Calculated properties

Within HSEsol, a two-dimensional (2D) nanosheet of BN is found to have a valence band maximum below the vacuum level of 6.67 eV.